ordered Cd$_{0.5}$Zn$_{0.5}$Se (P$\bar{4}$m2), under biaxial strain of +1% in the (001) plane; r²SCAN; m$_{e}$* 0.11 m_e
ordered In$_{0.25}$Sc$_{0.5}$Al$_{0.25}$N (P$\bar{4}$m2), ε$_{biax}$ = +1.5% in the (001) plane, all other strains zero; PBEsol; m$_{e}$* 0.30 m_e
ordered In$_{0.4}$Ga$_{0.6}$N (C2); rSCAN; m$_{e}$* 0.11 m_e
ordered W$_{0.5}$Mo$_{0.5}$Te$_{0.5}$Se$_{1.5}$ (P1), -1% [001] uniaxial strain; optB88-vdW (remark: doubtful); m$_{e}$* 0.56 m_e